Task: estimate the r2SCAN result for Rb2CuZnF6 (I4/mmm).
Answer: conduction-band effective mass parallel to the ab plane 12 m₀